Simulation summary

bare Pd(111), surface Pd atom (bonded to 9 Pd, and to O of the adsorbate; 0.1 Å above the adsorbate-free surface's top heavy atom) beside intact adsorbed EtOH, coverage 0.95 per nm² by r2SCAN ΔSCF on r2SCAN+rVV10 geometries => Pd 3d5/2 BE (vs. EF, one-point calibration to experiment) 334.95 eV, XPS chemical shift of Pd 3d5/2 from the substrate component -0.13 eV, Pd 3d5/2 XPS shift due to initial-state effects, measured from the substrate's own peak -0.12 eV, Pd 3d5/2 final-state shift vs. the substrate line -0.01 eV